First-principles data

Calculations on In for Si in plane 2 (site 1, with 4 Si as neighbours) at a contact of amorphous Ti0.33Si0.67 on Si, sample 2 with r²SCAN (VASP, relaxed, k points: 4, spin orbit: False) yield a segregation energy relative to the bulk of -0.45 eV, a change in n-type Schottky barrier height of 0.104 eV and a dopant-induced volume change of 10.2 Å³.
Calculations on an amorphous Ti0.50(Si,Ge)0.50 contact on Si0.5Ge0.5 (sample 16) with B next to 3 Ti, 2 Ge and 4 Si atoms at void site 2 of the film with r²SCAN (VASP, relaxed, k points: 4) yield a segregation energy relative to the bulk of -0.1 eV, a change in n-type Schottky barrier height of -0.087 eV and a dopant-induced volume change of 1.72 Å³.
Calculations on substitutional B on Si site 4 of plane 4, with 4 Si nearest neighbors, in sample 4 of an amorphous Ti0.33Si0.67 contact to Si with r²SCAN (our DFT code, unrelaxed, k points: 4) yield a segregation energy relative to the bulk of -0.05 eV and a change in n-type Schottky barrier height of 0.770 eV.
Calculations on boron replacing silicon at site 2 (surrounded by 3 Hf and 3 Si) in atomic plane 1 of sample 3 of an amorphous Hf0.50Si0.50 contact on silicon with r²SCAN (VASP, unrelaxed, k points: 4, spin orbit: False) yield a segregation energy relative to the bulk of -1.24 eV and a change in n-type Schottky barrier height of 0.054 eV.